Simulation summary

r2SCAN+rVV10 gives CuB2C8N8 (C2/m) an exfoliation energy normalised by in-plane area of 25.7 meV/Å^2, an energy cost per atom of exfoliating a layer of 64 meV per atom, an ionisation energy of the monolayer of 8.96 eV and a monolayer electron affinity of 7.37 eV.
r2SCAN with HSE06 band edges predicts that interstitial Ta in ScTaO4 (Pnc2) has a trap level Et − Ev (2+/1+) of 4.17 eV, a trap depth Ec − Et (2+/1+) of 1.07 eV, a trap level Et − Ev (1+/0) of 4.33 eV, a trap depth Ec − Et (1+/0) of 0.92 eV, a trap level Et − Ev (0/1-) of 4.60 eV and a trap depth Ec − Et (0/1-) of 0.64 eV.